Simulation summary

beta-H3Pa [Pm-3n, #223] by r²SCAN -> interband ε2 (3 eV) 7.4, interband ε2 (5 eV) 8.7
Sr3Pt2Au [Cmmm] by r²SCAN -> bulk modulus 54 GPa
B7Gd3W [Cmcm, #63] by r²SCAN -> formation energy -0.56 eV/atom
Ca2CuPt3Sb4 [P-4m2, #115] by r²SCAN -> states at the Fermi level 0.31 per eV per atom